1. AlTaO4 (space group F-43m): QSGW theoretical band gap Eg 8.91 eV
2. LaRhNiZn intermetallic (space group R3m): TM theoretical band gap Eg 0.00 eV
3. BaCuAs (space group P-6m2): HSE theoretical band gap Eg 0.67 eV
4. K2SrOsO6 (space group Fm-3m): DD-RSH-CAM theoretical band gap Eg 2.82 eV
5. RbHS (space group R3m): HSE theoretical band gap Eg 4.22 eV
6. Pd2Ni intermetallic (space group I4/mmm), uniaxial strain ∥ [001]: +2%: HSE theoretical band gap Eg 0.00 eV
7. anatase O2Ti, uniaxial strain ∥ [100]: -0.75%: GGA-PBEsol theoretical band gap Eg 2.14 eV; vs experiment: unstrained O2Ti (anatase, I41/amd): band gap 3.2 eV (bulk)
8. C2SiTi (space group P-4m2): r²SCAN theoretical band gap Eg 0.52 eV